First-principles data

r2SCAN meta-GGA gives a 2D sheet of Ga2SeS (-0.5% biaxial strain in its plane) a conduction-band effective mass of 0.50 m0.

DFT (PBE) gives Sr7CaHf8O24 (space group Pm-3m) a conduction-band effective mass of 0.49 m0.

PW91 gives NaBiTe2 (space group P3m1) a conduction-band effective mass of 0.88 m0.

r2SCAN+rVV10 gives YbGePI (space group R3m) a conduction-band effective mass of 0.45 m0.

DFT (PBE) predicts that Sb2O2Te (space group R3m) has a conduction-band effective mass of 0.33 m0.

rSCAN gives Al6PAs5 (space group Pm) a conduction-band effective mass of 0.31 m0.

PBE+D3(BJ) predicts that MgHgCl4 (space group P-4m2) has a conduction-band effective mass of 0.57 m0.

DFT (PBEsol) predicts that KLaZr2O6 (space group P4/mmm) (at 10 GPa) has a conduction-band effective mass of 0.54 m0.

RPBE gives PbSiCTe (space group R3m) (at 2 GPa) (remark: doubtful: the gap is so narrow that the bands may be inverted) a conduction-band effective mass of 0.30 m0.

r2SCAN meta-GGA predicts that CdF2 (space group P42/mnm) (+2.4% biaxial strain in the (001) plane) has a conduction-band effective mass of 0.45 m0. In the lab, unstrained CdF2 (Fm-3m) shows an electron mass of 0.4 m_e.

DFT (PBEsol) predicts that GePb2O6 (space group C2) (remark: doubtful: the gap is so narrow that the bands may be inverted) has a conduction-band effective mass of 0.19 m0.

mBJ predicts that chalcopyrite BeSiN2 (-0.8% uniaxial strain along [001]) has a conduction-band effective mass of 0.39 m0.

DFT (PBEsol) predicts that Zn3Se2Te (space group P63mc) has a conduction-band effective mass of 0.09 m0.

r2SCAN+D3(BJ)-ATM gives 10H-ZnS (space group P63mc) (at 3 GPa) a conduction-band effective mass of 0.20 m0. In the lab, ZnS (phase not stated) at ambient pressure shows an electron mass of 0.28 m_e (300 K).

r2SCAN meta-GGA gives Th2N2BrCl (space group P21/m) (-3% biaxial strain in the (001) plane) a conduction-band effective mass of 0.65 m0.

DFT (PBEsol) gives HfZrO4 (space group Pmmn) (-2% biaxial strain in the (001) plane) a conduction-band effective mass of 0.96 m0.